First-principles data

- Co$_{2}$Na$_{3}$O$_{5}$ [No. 5]: r2SCAN+U cell volume per atom 9.8 Å3/atom